Relaxed structures from a DFT study of interstitial Ge at the Lomer edge dislocation in Si (Fd-3m)

They can include metastable forms and reference structures, such as a clean host or a free molecule. Learned potentials proposed many of the starting structures, and made any amorphous part.

The defect in the dipole's cell (GeSi560), relaxed in r2SCAN:
561
Lattice="19.118 -19.3038 -1.9265 19.1181 19.3038 1.9234 0 0 15.3992" pbc="T T T"
Si 19.213 -17.245 -0.005
Si 21.227 -15.86 -0.004
Si 17.399 -15.843 -0.003
Si 15.889 -11.693 0.001
Si 19.628 -11.742 -0.002
Si 23.474 -11.723 -0.001
Si 12.125 -11.57 0
Si 25.453 -10.353 0
Si 14.047 -10.304 -0.001
Si 17.777 -10.328 -0.001
Si 21.549 -10.345 -0.003
Si 8.277 -6.476 -0.001
Si 12.115 -6.477 -0.001
Si 15.822 -6.316 -0.002
Si 19.522 -6.197 -0.003
Si 23.389 -6.162 -0.003
Si 27.35 -6.017 0.002
Si 31.281 -6.022 0.002
Si 10.196 -5.24 -0.001
Si 6.496 -5.025 -0.001
Si 13.896 -5.027 -0.002
Si 17.57 -4.818 -0.002
Si 21.384 -4.805 -0.002
Si 25.279 -4.733 -0.002
Si 33.35 -4.738 -0.003
Si 29.311 -4.55 0.007
Si 9.004 -1.245 -0.002
Si 11.384 -1.246 -0.002
Si 5.419 -0.763 -0.001
Si 14.967 -0.763 -0.003
Si 1.552 -0.707 -0.002
Si 18.833 -0.706 -0.003
Si 22.702 -0.66 -0.004
Si 35.917 -0.665 -0.005
Si 26.642 -0.535 0.001
Si 31.972 -0.547 -0.003
Si 18.875 -18.588 1.92
Si 17.582 -14.489 1.923
Si 21.401 -14.491 1.922
Si 19.533 -13.108 1.923
Si 23.4 -13.128 1.922
Si 15.818 -13.009 1.926
Si 10.197 -9.019 1.924
Si 14.048 -9.019 1.923
Si 17.778 -8.991 1.923
Si 21.548 -8.955 1.921
Si 25.456 -8.915 1.927
Si 29.322 -8.912 1.924
Si 8.268 -7.752 1.923
Si 12.126 -7.753 1.923
Si 15.89 -7.629 1.923
Si 19.62 -7.566 1.922
Si 23.463 -7.566 1.921
Si 27.386 -7.457 1.933
Si 10.195 -3.994 1.923
Si 6.589 -3.724 1.923
Si 13.801 -3.725 1.923
Si 17.376 -3.46 1.922
Si 21.194 -3.433 1.922
Si 25.133 -3.335 1.922
Si 33.492 -3.344 1.921
Si 29.322 -3.087 1.944
Si 8.508 -2.478 1.923
Si 11.882 -2.479 1.923
Si 4.997 -2.097 1.924
Si 15.391 -2.096 1.923
Si 19.179 -2.048 1.923
Si 23.027 -2.011 1.922
Si 35.593 -2.018 1.919
Si 27 -1.867 1.946
Si 31.596 -1.896 1.924
Si 7.943 1.9 1.923
Si 12.439 1.9 1.923
Si 3.949 2.027 1.923
Si 16.431 2.028 1.921
Si 20.282 2.065 1.919
Si 34.534 2.097 1.92
Si 24.025 2.169 1.872
Si 31 2.443 1.931
Si 27.61 2.46 1.924
Si 10.191 3.119 1.923
Si 14.33 3.349 1.923
Si 6.051 3.35 1.923
Si 18.272 3.443 1.922
Si 22.061 3.511 1.901
Si 25.693 3.721 1.919
Si 32.917 3.703 1.925
Si 29.31 3.964 1.93
Si 8.26 7.496 1.924
Si 12.13 7.493 1.923
Si 16.039 7.57 1.918
Si 19.875 7.571 1.919
Si 23.616 7.621 1.922
Si 27.384 7.738 1.923
Si 10.195 8.942 1.924
Si 14.064 8.933 1.916
Si 17.956 8.96 1.919
Si 21.728 8.982 1.921
Si 25.462 9.004 1.922
Si 29.314 9.004 1.923
Si 23.688 12.99 1.922
Si 16.122 13.139 1.923
Si 19.986 13.108 1.923
Si 18.124 14.498 1.923
Si 21.938 14.487 1.923
Si 19.21 -17.246 3.848
Si 21.224 -15.862 3.847
Si 17.395 -15.843 3.848
Si 15.89 -11.691 3.848
Si 19.628 -11.741 3.848
Si 23.473 -11.725 3.847
Si 12.124 -11.569 3.848
Si 25.452 -10.357 3.848
Si 14.047 -10.303 3.848
Si 17.779 -10.327 3.848
Si 21.55 -10.344 3.847
Si 8.28 -6.477 3.848
Si 12.116 -6.478 3.848
Si 15.821 -6.316 3.847
Si 19.52 -6.198 3.846
Si 23.386 -6.165 3.844
Si 31.339 -6.06 3.825
Si 10.198 -5.24 3.848
Si 6.501 -5.026 3.848
Si 13.895 -5.027 3.848
Si 17.567 -4.817 3.848
Si 21.377 -4.802 3.848
Si 25.276 -4.735 3.842
Si 33.403 -4.75 3.84
Si 29.405 -4.601 3.828
Si 9.004 -1.245 3.848
Si 11.383 -1.246 3.848
Si 5.426 -0.762 3.848
Si 14.957 -0.763 3.847
Si 1.565 -0.706 3.846
Si 18.811 -0.702 3.845
Si 22.659 -0.656 3.841
Si 35.944 -0.664 3.841
Si 26.415 -0.411 3.769
Si 7.554 0.549 3.848
Si 12.829 0.55 3.848
Si 3.621 0.673 3.848
Si 16.758 0.677 3.846
Si 20.614 0.722 3.847
Si 34.127 0.763 3.844
Si 24.376 0.878 3.791
Si 30.492 1.182 3.847
Si 10.192 4.581 3.848
Si 6.174 4.749 3.849
Si 14.21 4.747 3.848
Si 18.1 4.815 3.847
Si 21.903 4.842 3.843
Si 25.605 5.018 3.847
Si 29.31 5.22 3.848
Si 8.233 6.047 3.849
Si 12.152 6.045 3.848
Si 16.103 6.173 3.847
Si 19.958 6.213 3.846
Si 23.678 6.309 3.847
Si 27.392 6.462 3.847
Si 31.229 6.458 3.848
Si 17.969 10.345 3.843
Si 21.734 10.316 3.845
Si 25.464 10.287 3.847
Si 14.079 10.359 3.838
Si 16.058 11.727 3.84
Si 19.893 11.738 3.845
Si 23.623 11.676 3.846
Si 12.164 11.807 3.835
Si 22.132 15.843 3.847
Si 18.313 15.868 3.847
Si 20.326 17.253 3.847
Si 27.374 -6.003 3.867
Si 32.021 -0.568 3.854
Si 28.1 1.203 3.852
Si 33.007 5.002 3.852
Si 18.875 -18.588 5.776
Si 17.582 -14.489 5.773
Si 21.401 -14.491 5.772
Si 19.533 -13.108 5.772
Si 23.4 -13.128 5.772
Si 15.818 -13.008 5.77
Si 10.197 -9.019 5.773
Si 14.048 -9.018 5.773
Si 17.779 -8.99 5.773
Si 21.549 -8.953 5.772
Si 25.453 -8.92 5.772
Si 29.325 -8.914 5.772
Si 8.268 -7.751 5.774
Si 12.127 -7.752 5.773
Si 15.89 -7.628 5.773
Si 19.621 -7.564 5.772
Si 23.466 -7.564 5.772
Si 27.385 -7.471 5.772
Si 10.197 -3.996 5.774
Si 6.601 -3.727 5.774
Si 13.794 -3.727 5.773
Si 17.351 -3.462 5.773
Si 21.13 -3.434 5.773
Si 24.974 -3.381 5.772
Si 33.713 -3.385 5.771
Si 29.847 -3.284 5.773
Si 8.514 -2.479 5.773
Si 11.879 -2.478 5.774
Si 5.017 -2.096 5.774
Si 15.376 -2.095 5.773
Si 19.14 -2.044 5.773
Si 22.945 -2.016 5.773
Si 31.881 -1.985 5.772
Si 35.714 -2.024 5.771
Si 26.451 -1.614 5.771
Ge 28.758 -1.131 5.773
Si 7.943 1.9 5.774
Si 12.438 1.9 5.774
Si 3.948 2.026 5.774
Si 16.43 2.029 5.773
Si 20.279 2.067 5.773
Si 34.53 2.096 5.771
Si 24.038 2.151 5.773
Si 30.973 2.432 5.772
Si 27.614 2.455 5.772
Si 10.191 3.119 5.774
Si 6.05 3.35 5.774
Si 14.33 3.35 5.774
Si 18.269 3.447 5.773
Si 22.07 3.498 5.773
Si 25.694 3.715 5.772
Si 32.901 3.688 5.772
Si 29.303 3.971 5.772
Si 8.261 7.495 5.774
Si 12.132 7.492 5.773
Si 16.038 7.573 5.773
Si 19.873 7.574 5.773
Si 23.615 7.621 5.772
Si 27.383 7.738 5.772
Si 10.199 8.939 5.774
Si 14.064 8.937 5.772
Si 17.955 8.963 5.772
Si 21.727 8.984 5.772
Si 25.461 9.004 5.772
Si 29.313 9.004 5.772
Si 23.695 12.988 5.771
Si 16.154 13.121 5.763
Si 20.002 13.103 5.769
Si 18.149 14.495 5.771
Si 21.95 14.487 5.772
Si 19.213 -17.245 7.7
Si 21.226 -15.861 7.699
Si 17.399 -15.843 7.699
Si 15.889 -11.692 7.695
Si 19.628 -11.741 7.697
Si 23.473 -11.725 7.697
Si 12.125 -11.569 7.696
Si 25.452 -10.357 7.696
Si 14.047 -10.303 7.697
Si 17.778 -10.327 7.696
Si 21.55 -10.344 7.697
Si 8.281 -6.478 7.699
Si 12.116 -6.478 7.699
Si 15.82 -6.317 7.699
Si 19.52 -6.198 7.699
Si 23.386 -6.165 7.7
Si 31.338 -6.061 7.72
Si 27.374 -6.003 7.677
Si 10.198 -5.241 7.699
Si 6.501 -5.026 7.699
Si 13.895 -5.027 7.699
Si 17.566 -4.817 7.698
Si 21.376 -4.802 7.696
Si 25.276 -4.736 7.702
Si 33.402 -4.749 7.703
Si 29.406 -4.602 7.718
Si 9.004 -1.245 7.699
Si 11.383 -1.246 7.699
Si 5.426 -0.762 7.701
Si 14.957 -0.762 7.699
Si 1.565 -0.706 7.702
Si 18.811 -0.702 7.701
Si 22.659 -0.655 7.705
Si 35.943 -0.664 7.701
Si 32.021 -0.569 7.69
Si 7.554 0.549 7.699
Si 12.829 0.55 7.699
Si 3.621 0.673 7.701
Si 16.758 0.677 7.7
Si 20.613 0.724 7.699
Si 34.127 0.763 7.699
Si 28.1 1.204 7.691
Si 30.492 1.182 7.697
Si 10.193 4.581 7.699
Si 6.174 4.748 7.699
Si 14.21 4.747 7.699
Si 18.1 4.815 7.699
Si 21.903 4.843 7.703
Si 25.605 5.018 7.697
Si 33.008 5.002 7.691
Si 29.31 5.22 7.696
Si 8.234 6.046 7.699
Si 12.153 6.045 7.699
Si 16.104 6.173 7.699
Si 19.958 6.213 7.7
Si 23.679 6.309 7.697
Si 27.392 6.462 7.697
Si 31.229 6.458 7.695
Si 17.967 10.349 7.699
Si 21.733 10.318 7.697
Si 25.464 10.288 7.697
Si 14.073 10.37 7.699
Si 16.055 11.735 7.699
Si 19.892 11.741 7.698
Si 23.623 11.678 7.697
Si 12.155 11.823 7.699
Si 22.166 15.84 7.698
Si 18.397 15.856 7.698
Si 20.374 17.252 7.698
Si 26.416 -0.411 7.775
Si 24.377 0.877 7.754
Si 18.861 -18.591 9.624
Si 17.584 -14.487 9.623
Si 21.402 -14.49 9.623
Si 19.534 -13.107 9.623
Si 23.401 -13.127 9.622
Si 15.823 -13.004 9.621
Si 10.198 -9.02 9.623
Si 14.048 -9.02 9.624
Si 17.778 -8.992 9.623
Si 21.548 -8.955 9.623
Si 25.456 -8.915 9.617
Si 29.322 -8.911 9.62
Si 8.269 -7.752 9.624
Si 12.127 -7.753 9.623
Si 15.889 -7.63 9.624
Si 19.62 -7.566 9.623
Si 23.463 -7.566 9.623
Si 27.386 -7.456 9.611
Si 10.195 -3.994 9.624
Si 6.589 -3.725 9.624
Si 13.801 -3.726 9.624
Si 17.376 -3.461 9.623
Si 21.194 -3.433 9.623
Si 25.133 -3.336 9.622
Si 33.492 -3.344 9.623
Si 29.322 -3.087 9.6
Si 8.508 -2.478 9.624
Si 11.882 -2.479 9.624
Si 4.997 -2.097 9.625
Si 15.391 -2.096 9.623
Si 19.179 -2.048 9.623
Si 23.027 -2.011 9.623
Si 35.593 -2.018 9.624
Si 27 -1.867 9.598
Si 31.597 -1.896 9.62
Si 7.944 1.9 9.624
Si 12.439 1.9 9.625
Si 3.949 2.027 9.625
Si 16.431 2.029 9.626
Si 20.281 2.066 9.627
Si 34.534 2.098 9.623
Si 31 2.443 9.613
Si 27.61 2.46 9.62
Si 10.191 3.119 9.624
Si 14.331 3.35 9.625
Si 6.051 3.35 9.624
Si 18.27 3.445 9.625
Si 22.06 3.511 9.645
Si 25.693 3.721 9.626
Si 32.917 3.703 9.618
Si 29.31 3.965 9.614
Si 8.261 7.496 9.623
Si 12.132 7.492 9.624
Si 16.038 7.574 9.625
Si 19.874 7.574 9.626
Si 23.615 7.622 9.622
Si 27.384 7.739 9.621
Si 10.199 8.939 9.623
Si 14.064 8.938 9.625
Si 17.956 8.963 9.625
Si 21.728 8.984 9.623
Si 25.462 9.005 9.622
Si 29.314 9.004 9.621
Si 23.696 12.988 9.624
Si 16.153 13.123 9.633
Si 20.003 13.103 9.626
Si 18.148 14.496 9.625
Si 21.951 14.487 9.623
Si 24.026 2.169 9.673
Si 19.208 -17.246 11.547
Si 21.224 -15.862 11.547
Si 17.395 -15.844 11.547
Si 15.89 -11.692 11.548
Si 19.629 -11.741 11.548
Si 23.474 -11.722 11.545
Si 12.125 -11.572 11.548
Si 25.453 -10.352 11.544
Si 10.199 -10.299 11.549
Si 14.047 -10.305 11.548
Si 17.778 -10.327 11.548
Si 21.55 -10.344 11.547
Si 8.277 -6.476 11.549
Si 12.115 -6.477 11.548
Si 15.822 -6.316 11.548
Si 19.522 -6.198 11.547
Si 23.388 -6.162 11.547
Si 27.35 -6.017 11.543
Si 31.281 -6.022 11.542
Si 10.196 -5.24 11.549
Si 6.496 -5.026 11.549
Si 13.896 -5.027 11.548
Si 17.57 -4.818 11.547
Si 21.383 -4.805 11.547
Si 25.278 -4.733 11.546
Si 33.35 -4.738 11.547
Si 29.311 -4.55 11.537
Si 9.004 -1.245 11.548
Si 11.384 -1.246 11.549
Si 5.419 -0.764 11.55
Si 14.967 -0.764 11.548
Si 1.552 -0.707 11.55
Si 18.833 -0.706 11.549
Si 22.703 -0.66 11.549
Si 35.917 -0.665 11.548
Si 26.642 -0.535 11.543
Si 31.972 -0.547 11.547
Si 7.551 0.548 11.549
Si 12.835 0.548 11.548
Si 3.613 0.672 11.549
Si 16.771 0.673 11.548
Si 20.64 0.717 11.547
Si 24.502 0.782 11.549
Si 34.106 0.764 11.546
Si 28.115 1.239 11.547
Si 30.5 1.231 11.548
Si 10.193 4.581 11.549
Si 6.174 4.749 11.549
Si 14.211 4.748 11.55
Si 25.607 5.025 11.548
Si 33.014 5.008 11.543
Si 29.313 5.22 11.539
Si 8.234 6.048 11.549
Si 12.152 6.045 11.55
Si 23.678 6.312 11.549
Si 27.397 6.464 11.546
Si 31.231 6.459 11.544
Si 21.735 10.317 11.549
Si 25.466 10.288 11.548
Si 23.624 11.677 11.549
Si 22.132 15.843 11.549
Si 18.313 15.868 11.549
Si 20.326 17.253 11.548
Si 18.101 4.816 11.55
Si 21.899 4.849 11.566
Si 16.103 6.174 11.551
Si 19.955 6.217 11.557
Si 17.967 10.348 11.552
Si 14.079 10.36 11.559
Si 16.057 11.729 11.556
Si 19.894 11.739 11.551
Si 12.163 11.807 11.562
Si 18.861 -18.59 13.472
Si 17.584 -14.488 13.471
Si 21.403 -14.489 13.471
Si 19.534 -13.108 13.471
Si 23.402 -13.125 13.471
Si 15.823 -13.005 13.474
Si 10.197 -9.019 13.474
Si 14.047 -9.019 13.473
Si 17.778 -8.992 13.473
Si 21.548 -8.954 13.472
Si 25.451 -8.919 13.472
Si 29.313 -8.91 13.472
Si 8.267 -7.751 13.474
Si 12.126 -7.752 13.473
Si 15.889 -7.63 13.473
Si 19.62 -7.566 13.472
Si 23.464 -7.564 13.472
Si 27.377 -7.465 13.472
Si 10.195 -3.994 13.473
Si 6.587 -3.724 13.473
Si 13.803 -3.725 13.473
Si 17.381 -3.461 13.472
Si 21.204 -3.434 13.472
Si 25.151 -3.336 13.472
Si 33.474 -3.341 13.472
Si 29.313 -3.097 13.472
Si 8.507 -2.478 13.473
Si 11.883 -2.479 13.473
Si 4.994 -2.097 13.474
Si 15.395 -2.098 13.472
Si 19.186 -2.05 13.472
Si 23.042 -2.015 13.472
Si 35.581 -2.02 13.471
Si 27.043 -1.886 13.472
Si 31.577 -1.895 13.472
Si 7.942 1.9 13.473
Si 12.442 1.899 13.473
Si 3.946 2.026 13.474
Si 16.439 2.026 13.473
Si 20.295 2.06 13.472
Si 24.087 2.111 13.472
Si 34.527 2.097 13.471
Si 27.618 2.472 13.471
Si 30.998 2.465 13.472
Si 10.192 3.118 13.473
Si 6.049 3.35 13.473
Si 14.335 3.348 13.473
Si 18.28 3.441 13.472
Si 22.099 3.473 13.472
Si 25.698 3.721 13.472
Si 32.921 3.711 13.471
Si 29.311 3.983 13.471
Si 8.26 7.497 13.473
Si 12.129 7.494 13.474
Si 16.038 7.572 13.478
Si 19.867 7.583 13.475
Si 23.617 7.625 13.473
Si 27.388 7.738 13.472
Si 10.195 8.942 13.473
Si 14.064 8.934 13.481
Si 17.951 8.967 13.477
Si 21.728 8.985 13.474
Si 25.465 9.004 13.473
Si 23.688 12.991 13.473
Si 16.122 13.138 13.475
Si 19.987 13.108 13.474
Si 18.124 14.498 13.473
Si 21.938 14.487 13.473
Si 7.551 0.548 15.398
Si 12.835 0.548 15.398
Si 3.613 0.672 15.398
Si 16.771 0.673 15.397
Si 20.64 0.718 15.397
Si 24.502 0.782 15.394
Si 34.106 0.764 15.396
Si 28.115 1.239 15.396
Si 30.5 1.231 15.395
Si 10.192 4.581 15.398
Si 6.174 4.749 15.398
Si 14.21 4.747 15.397
Si 18.104 4.811 15.396
Si 21.901 4.847 15.379
Si 25.608 5.023 15.396
Si 33.014 5.008 15.4
Si 29.313 5.219 15.404
Si 8.233 6.048 15.398
Si 12.151 6.045 15.397
Si 16.107 6.166 15.397
Si 19.957 6.214 15.389
Si 23.679 6.31 15.395
Si 27.397 6.463 15.398
Si 31.232 6.458 15.399
Si 21.729 10.32 15.398
Si 25.463 10.289 15.397
Si 14.059 10.38 15.398
Si 17.957 10.355 15.399
Si 16.043 11.74 15.399
Si 19.886 11.742 15.398
Si 23.62 11.678 15.397
Si 12.132 11.838 15.398
Si 22.127 15.844 15.398
Si 18.303 15.869 15.398
Si 20.319 17.252 15.397
